Zr(NMe₂)₄ on bare Ti(0001) (coverage 0.84 per nm², intact) was studied in rev-vdW-DF2 (remark: the program warned about an electronic state; may include a change of the slab's magnetic state; at best metastable, as a reacted form is lower in r2SCAN+rVV10), where its shortest adsorbate–surface Zr–Ti distance equals 2.90 Å.